## tetragonal rutile SnO2, Sc incorporated on the Sn sublattice, total magnetic moment 1 μB for q = 0 and 0 μB for q = -1
HSE06 + one-dimensional multiphonon theory results
remark: the carrier changes its orbital on the way; other routes probably dominate; such values missed their lab check badly, and real capture can be far faster
electron capture cross section by direct multiphonon emission at 300 K for the defect in charge state 0: 2.2e-22 cm²
electron capture cross section by direct multiphonon emission at 150 K for the defect in charge state 0: 4.8e-23 cm²
electron capture cross section by direct multiphonon emission at 450 K for the defect in charge state 0: 6.4e-22 cm²
direct multiphonon rate coefficient for electron capture at T = 300 K into the defect with initial charge q = 0: 5.4e-15 cm³/s
activation energy of the electron capture cross-section near 300 K, charge state 0: 0.07 eV

## Cl/Si(110), neutral Bi atom on Si's site, 1.25 nm² supercell
RPBE//r²SCAN+rVV10 results
remark: r2SCAN+rVV10 missed its lab check; includes the strain of a crowded layer
segregation energy from the sixth atomic layer to the top atomic layer, negative if favourable: -0.41 eV
segregation energy from the sixth atomic layer to the second atomic layer, negative if favourable: -0.16 eV
E_seg (layer 6 → layer 3), negative if favorable: -0.03 eV
segregation energy to the 4th atomic layer from the 6th (negative = energetically favored): -0.05 eV
segregation energy from layer 6 to the outermost layer, with the receiving site's Cl lost to the gas phase as ½ Cl2 (negative values favour segregation): -0.73 eV

## H-covered Si(001)-2×1, reaction GeH3SiH3(g) + H* → SiH3* + GeH4(g) (exchange with a surface group; the molecule's Si atom gives one of its own H atoms to the leaving group, and takes the surface's) at a surface Si atom, 2.36 nm² cell
HSE06-D3(BJ)//r²SCAN+rVV10 with a ωB97M-V cluster correction results
remark: not checked against measurements; a lower path may exist
activation energy from the adsorbed state: 2.16 eV
TS energy relative to isolated reactants: 1.66 eV
reverse energy barrier from the product state before desorption: 2.05 eV
overall energy barrier including desorption (largest rise from any state to a subsequent one): 2.16 eV

## 4H-SiC in P6_3mc, hexagonal, Al–Si complex (Al_Si–Si_C), on the quasi-cubic site of C and the quasi-cubic site of Si, net spin 1 μB at charge 0 and 0 μB at charge -1
HSE06 results
remark: the pair isn't bound at some charges
configuration-coordinate difference ΔQ between the q = 0 and q = -1 equilibrium geometries: 1.02 amu^½ Å
max. atomic displacement, 0/-1: 0.14 Å

## the fourth transition state in the aqueous cleavage of the Si-O bond of SiF3-OSi(OH)3 (a cluster model of SiO2) by HF2⁻, 1 further explicit water, etchant at 1 mol/L, associative path; at this point: Si-O breaks
B3LYP-D4/C-PCM results
d(Si–O) for the bond to the leaving group: 3.046 Å
modulus of the imaginary frequency ω_i: 46 cm^-1

## (0001)-oriented α-Al2O3 with a hydroxylated surface (15.3 bridging OH sites/nm²), band of the umbrella of CH3 bonded to C (2 modes per cell) at the reacting site after the step Ru(dmbd)(CO)3 → Ru(dmbd)(CO)2* + CO (dmbd = 2,3-dimethylbutadiene), 1.4 nm² surface cell
PBEsol results
remark: not checked against measurements; the product may have lower forms
infrared band strength per cell for out-of-plane polarisation: 8.4 km/mol

## amorphous InGaO_x (In/Ga = 2/1), O vacancy holding one H (charge 0; with one electron trapped on metals)
r2SCAN results
remark: not checked against measurements; a learned potential made the glass; such forms are almost never the stable ones; most sites may ionize in a larger cell; some sites aren't minima in HSE06; some sites have a separate and much higher structure than the next lower charge's
standard deviation σ of the entire electron paramagnetic resonance spectrum due to indium, gallium and hydrogen hyperfine splittings, mean of 6 sites: 373.7 mT
narrowest overall EPR linewidth (standard deviation) from In, Ga and H hyperfine interactions across 6 sites: 93.2 mT
rms width of the whole ESR spectrum from In, Ga and H hyperfine splittings (largest of 6 sites): 552.2 mT
1σ dispersion across 6 sites of the root-mean-square width of the complete electron paramagnetic resonance spectrum from In, Ga and H hyperfine couplings: 162.9 mT

## the reaction Mo(PhEt)2(g) + 8 HCOOH(g) → Mo(s) + PhEt(g) + 16 CO(g) + 13 H2(g), PhEt: ethylbenzene
rev-vdW-DF2 results
remark: this method missed its lab check, putting depositions too far uphill
ΔE_rxn (electronic): 19.44 eV
Gibbs free energy of reaction at 200 °C and 1 bar partial pressure of each gas: 1.89 eV
Gibbs free energy of reaction at 300 °C and 1 bar partial pressure of each gas: -1.06 eV
Gibbs free energy of reaction at 400 °C and 1 bar partial pressure of each gas: -4.03 eV

## amorphous InZnO_x (In/Zn = 1/3), In atom (bonded to 6 O; 3.99 Å from the defect) at interstitial H (charge -1; as H on metal; nearest metals Zn at 1.6 Å, Zn at 1.7 Å, Zn at 2.7 Å, In at 2.9 Å and Zn at 3.2 Å)
LAK on r²SCAN geometries results
remark: such values missed their lab check, which had only other elements; a learned potential made the glass; usually not the lowest form at this charge; includes a lasting rearrangement of the glass
C_Q(¹¹⁵In): -201 MHz

## amorphous SiO2 with 4.1 OH per nm², reaction (O)2Ta(NMe2)3* + H2O → (O)2Ta(NMe2)2(OH)* + HNMe2 (co-reactant's ligand exchange; following O-H* + Ta(NMe2)5 → O-Ta(NMe2)4* + HNMe2 and then O-H* + O-Ta(NMe2)4* → (O)2Ta(NMe2)3* + HNMe2; the grafted Ta is bonded to two O of the surface), 1.45 nm² cell
transition-state theory on RPBE//r²SCAN+rVV10 results
remark: r2SCAN+rVV10 missed its lab check on barriers; a higher saddle may lie on the way; one patch of a glass that a learned potential made
base-10 log of the elementary-step rate constant, in s⁻¹, from the adsorbed initial state at 300 °C: 7.0

## isomerization of the cyclic adsorbate cyclo[CH(O)CHCHCHCH]* to ring-opened CHCHCHCHCHO* on Pt(111)
optB88-vdW//rev-vdW-DF2 results
remark: not checked against measurements
reaction energy E_rxn, non-interacting separate adsorbates: -0.18 eV

## Cu in Fm-3m, cubic, gallium impurity atom on the (111) facet, unreconstructed (557) slab with close-packed, square-faceted ledges and 12.4 Å terraces, Ga as a ledge adatom, 1 per 7.6 Å of ledge
PBEsol results
remark: converged only to about 0.04 eV
work function change relative to the clean surface: 0.02 eV

## SiGe (F-43m) with Zn on 3.12% of the Ge sites (7.3×10²⁰ cm⁻³), ordered alloy, periodic array of neutral dopants, at the undoped r2SCAN lattice, no spin-orbit coupling
TASK on r²SCAN geometries results
remark: not checked against measurements
shift of the lowest VBM sublevel (doped − undoped): -0.750 eV
share of the valence-band-edge spectral weight in the lowest split level: 13 %
shift caused by doping in the second lowest of the levels split from the top of the valence band: 0.278 eV
spectral weight of the second-lowest VBM-derived level: 86 %

## missing O atom with F added, near the boundary of amorphous Al2O3 on amorphous SiO2, 1.7 angstroms inside the SiO2 (amorphous) from interface 1
HISS results
remark: one site in one model; includes a wider rearrangement of the stack; not checked against measurements
binding energy of F relative to a free F atom (positive if bound), Fermi level at the CBM of amorphous Al2O3: 5.60 eV

## SiH2I2* → SiH2I* + I* step on Si-terminated CoSi2(111) at a CH2CHCH2 precoverage of 6.3 nm⁻², supercell area of 1.12 nm²
rev-vdW-DF2 results
remark: not checked against measurements; the surface itself rearranges; the layer rearranges into a higher form than its reference, and a lower one may exist; the search may have missed a lower arrangement of the layer
reaction energy E_rxn, non-interacting separate adsorbates: 1.49 eV

## substitutional N at the C site near the interface between SiO2 and the polar faces of 4H-SiC, interface 1: SiO2 on Si-face 4H-SiC(0001), depth in SiC: 3.9 Å, nearest neighbors of site: 4 Si
HSE06 results
remark: one site in one model; one charge is only metastable; this method missed its lab check
thermodynamic transition level ε(+1/-1) relative to the 4H-SiC valence band maximum: 3.18 eV
+1/-1 defect level measured down from the conduction-band bottom of 4H-SiC: -0.05 eV
(+1/-1) charge transition level above the VBM of amorphous SiO2: 5.31 eV
depth of the (+1/-1) defect level below the conduction band edge of amorphous SiO2: 2.16 eV

## reaction Ru(tmm)(CO)3* → Ru(CO)3* + tmm* on Ru(0001) precovered with 7.5 CO per nm², 1.59 nm² cell, tmm: trimethylenemethane
harmonic transition-state theory on optB88-vdW//rev-vdW-DF2 results
remark: the same calculation in rev-vdW-DF2 missed its lab check on clean surfaces' barriers; a lower path may have been missed; only an estimate, as no saddle converged; may be too fast, as any rise to the separated fragments isn't counted
log10(k_f/s⁻¹) at 200 °C: 2.0
log10(k_f/s⁻¹) at 300 °C: 3.9
log10(k_f/s⁻¹) at 400 °C: 5.3
base-10 logarithm of the reaction probability per incident gas molecule at 300 °C, if not blocked by the layer: 0.0

## gaseous Zr(MeCp)(OMe), name: methoxo(methylcyclopentadienyl)zirconium
CCSD(T)//ωB97X-D3(BJ) results
remark: not checked against measurements; a ground state's spin is unsure; spin-contaminated
electron affinity E(optimized neutral) − E(optimized anion): 0.48 eV
VDE of the anion: 0.48 eV

## ordered In0.5Al0.5P in P-4m2, tetragonal, Mo incorporated on the Al sublattice
DD-RSH-CAM results
0–0 transition energy for electron capture starting from charge state +1: 1.24 eV
relaxation energy for electron capture in charge state +1: 0.27 eV
mean phonon energy ħω for electron capture at q = +1: 34 meV
lower bound on the Huang–Rhys factor S for electron capture in charge state +1: 8.0
classical electron capture barrier ΔE_b (initial charge +1): 0.85 eV
emission maximum assuming radiative electron capture by a center of charge +1: 0.97 eV

## a-TeO2, reaction Te-O + H2O → Te-OH + H-O of one molecule with one Te-O bond, one site chosen for a low-lying TS, d(Te–O) = 2.13 Å, ∠Te–O–Te = 112°, 4 O on the attacked Te, 2 Te on the leaving O
r²SCAN+rVV10 results
remark: barely checked against measurements; a learned potential made the glass; other bonds change too; probably about 0.2 eV too low, to judge by coupled cluster on molecules; includes the molecule's move from another atom, where it may react more easily; a higher saddle may lie on the way
reaction barrier measured from the molecule's most stable state beside the bond: 0.66 eV

## the reaction Si3H8* → SiH3SiH2* + SiH3* on Si-terminated MnP-type RhSi(011) (axes b < a < c) precovered with 10.1 F per nm², 1.58 nm² cell
optB88-vdW//rev-vdW-DF2 results
remark: the same calculation in rev-vdW-DF2 missed its lab check on clean surfaces' barriers; the layer has a lower arrangement that the search missed; the surface itself rearranges; counts from the reactant's rearranged layer; the top may be too high, as its layer is in a higher form than the reactant's; may include a further rebuilding of the surface; only an estimate, as no saddle converged
E_a,app (from the gas-phase reactant): 0.46 eV

## β-Si3N4(0001) functionalized with 6.0 NH2 and 6.0 NH per square nanometer, reaction N-Ta(NtBu)(NEt2)2* + NH3 + NH3 → N-Ta(NtBu)(NH2)(NEt2)* + HNEt2 + NH3 (co-reactant's ligand exchange; following N-H* + Ta(NtBu)(NEt2)3 → N-Ta(NtBu)(NEt2)2* + HNEt2; the grafted Ta is bonded to one NH of the surface), cell area 1.50 nm²
r²SCAN+rVV10 results
slab HOMO energy vs. vacuum after reaction (any gas-phase product removed): -4.61 eV
lowest unoccupied orbital energy of the slab on the vacuum scale after the step, once any gaseous product has left: -0.91 eV
outward dipole of the supercell after the reaction and removal of any gaseous by-product, minus that of the pre-reaction surface: -0.28 e Å

## monoclinic ZrO2, Cu incorporated on the Zr sublattice, total magnetic moment 3 μB for q = +2 and 2 μB for q = +1
HSE06 results
remark: the same atoms are lower as another defect; the spin is unsure; the host also self-traps holes; such energies were too low in their lab check
vertical excitation energy from the VBM to the defect level, initial charge state +2: 1.56 eV

## monoclinic HfO2, F–In complex (F_O–In_Hf), charge +1, spin 1/2, on the O site with 3 Hf at a mean 2.08 Å, about C1 symmetry, nucleus: O with 2 Hf at 2.04 to 2.10 Å and 1 In at 2.09 Å, 2.81 Å from the atom with the most spin
HSE06 results
a_iso(¹⁷O): -4.45 MHz
anisotropic ¹⁷O hyperfine coupling constant b (A∥ = a + 2b): -5.00 MHz
¹⁷O nuclear quadrupole coupling e²Qq/h: -2.50 MHz
η_EFG: 0.45
net unpaired spin inside the atomic Voronoi polyhedron: 0.026 electrons
atomic s spin population ρ_s (PAW sphere): 0.001 electrons

## decomposition of SiH3N(CH3)2* to N(CH3)2* + SiH3* on Cl-covered Co/Si-terminated CoSi(100) at 8.5 Cl/nm², supercell area of 1.17 nm²
harmonic transition-state theory on RPBE//rev-vdW-DF2 results
remark: the surface itself rearranges; the layer rearranges into a higher form than its reference, and a lower one may exist; a lower path, on which other bonds change too, may exist; only an estimate, as no saddle converged; may be too fast, as any rise to the separated fragments isn't counted
base-10 logarithm of the reaction probability per incident gas molecule at 300 °C, if not blocked by the layer: -57.3

## F-terminated bixbyite In2O3(111) (3.4 F nm⁻²), ligand transfer F* + Zn(CH3)2 → CH3* + ZnF(CH3), which hands CH3 to a top In atom (originally bonded to 3 O and 3 F), 1.78 nm² supercell
rev-vdW-DF2//r²SCAN+rVV10 results
remark: r2SCAN+rVV10 missed its lab check on barriers; a higher saddle may lie on the way; the barrier may be largely the molecule's release from another site
transition state energy with respect to the separated reactants: 0.45 eV
transition-state energy relative to the adsorbed products: 0.88 eV

## wurtzite AlN in P63mc, vanadium (V, which isn't a vacancy) on Al's site, charge +1, spin 1/2, about Cs symmetry, nucleus: N with 1 V at 1.87 Å and 3 Al at 1.92 to 1.96 Å, 1.87 Å from the atom with the most spin
HSE06 results
remark: sensitive to the k-mesh
isotropic ¹⁴N hfcc: -4.18 MHz
¹⁴N anisotropic hyperfine constant b (A∥ = a + 2b): 1.13 MHz
¹⁴N NQCC: 0.36 MHz
η_EFG: 0.43
net unpaired spin inside the atomic Voronoi polyhedron: -0.011 electrons
atomic s spin population ρ_s (PAW sphere): -0.002 electrons

## ordered Hf0.5Zr0.5O2 in Pc, monoclinic, Al–Si complex (Al_Zr–Si_Hf), polar orthorhombic phase, Hf and Zr in alternate (001) planes, charge 0, spin 1/2, about C1 symmetry, nucleus: Zr with 7 O at 2.03 to 2.33 Å, 3.58 Å from the atom with the most spin
PBEsol on HSE06 geometries results
remark: a lower, rearranged state exists
⁹¹Zr nuclear quadrupole coupling constant (NQCC): -33.7 MHz
net unpaired spin inside the atomic Voronoi polyhedron: -0.001 electrons

## pristine Ir(111), band of the symmetric Ir-Al stretch of Al bonded to two C and three Ir (one mode per cell) at the reacting site before the step Cl* + AlMe2* → AlMe2Cl (earlier: AlMe2Cl monomer dissociates at its bond to Cl), 1.0 nm² surface cell
r²SCAN+rVV10 results
mean length of the bonds involved in the stretch: 2.473 Å
interatomic force constant along the bond axis, from the Cartesian Hessian: 5.5 eV/Å²
relative contribution of the named vibration to the band: 51 %

## amorphous 1:3:2 indium-gallium-zinc oxide, O atom (bonded to 1 In, 1 Ga and 2 Zn; 2.78 Å from the defect) at interstitial H (charge -1; as H on metal; nearest metals In at 1.8 Å, In at 2.3 Å, Ga at 2.4 Å, Ga at 2.7 Å and Ga at 3.1 Å)
r2SCAN results
remark: such values missed their lab check; a learned potential made the glass; usually not the lowest form at this charge; includes a lasting rearrangement of the glass; the sign means little, as η is near 1
¹⁷O QCC (C_Q): 3.51 MHz
quadrupolar asymmetry: 1

## Ni2Si in Pnma, free-standing 1.75 nm thick (001) film, 30 atomic layers, both faces Ni-terminated and cut 0.64 Å above the next Si layer, 300 K, current along [010], by projection on atomic spheres
r2SCAN results
fraction of the ballistic conductance carried by layer 1 from the top (Ni): 5.6 %
fraction of the ballistic conductance carried by layer 2 from the top (Si): 0.9 %
fraction of the ballistic conductance carried by layer 3 from the top (Ni): 4.8 %
fraction of the ballistic conductance carried by layer 4 from the top (Ni): 4.2 %
fraction of the ballistic conductance carried by layer 5 from the top (Si): 0.7 %
fraction of the ballistic conductance carried by layer 6 from the top (Ni): 3.8 %

## the intermediate in the aqueous cleavage of the Si-Si bond of Si(SiH3)(OH)2-SiH3 (a cluster model of silicon) by water, 1 further explicit water, in pure water, associative path; at this point: adduct
ωB97M-V/SMD//B3LYP-D4 results
Wiberg bond index (WBI) for the Si-Si bond to the departing group: 0.91
partial charge on the central Si from IAO population analysis: 1.12 e
IAO charge q(Si) of the leaving atom: 0.30 e